Calculated properties

We ran vdW-DF2 on Hf2AlN in R3m and found that its volume is 16.6 Å³ per atom.
We ran MS-PBEl on K2TiWN4 in I-4 and found that its calculated band gap is 2.06 eV.
We ran GGA-PBEsol on U3O8 in Cmmm (+1.5% biaxial strain parallel to (010)) and found that its lattice constant a is 7.038 Å, its lattice constant b is 11.39 Å, its lattice constant c is 4.187 Å, its density is 8.334 g/cm³, its mean distance to the nearest neighbour is 2.100 Å and its shortest distance from U to its first shell of neighbours is 2.085 Å. When unstrained U3O8 (α, Amm2) is measured, the density is 8.3 g/cm³ (theoretical density).
When Nb2O5 in P-1 is calculated with HSE06+D3, the longest distance from O to its first shell of neighbours is 2.099 Å.
We ran GGA-PBEsol on GeSeO in P31 and found that its elastic constant C13 is 22.98 GPa, its elastic constant C33 is 73.11 GPa, its elastic constant C44 is 26.12 GPa, its Poisson's ratio (Hill average) is 0.257, its longitudinal speed of sound in a polycrystal is 3.640 km/s and its transverse speed of sound in a polycrystal is 2.081 km/s.
When MnFe5Ga2 in I4/mmm is calculated with r²SCAN-L, the magnetic moment is 1.58 μB per atom.
When Pb2SnSiP4 in I-4 is calculated with r²SCAN, the volume is 25.0 Å³ per atom.
When Nb3InO9 in P6mm is calculated with PET-OMat-S (machine-learned potential) (remark: without LO-TO splitting), the highest zone-center phonon is 813 cm⁻¹.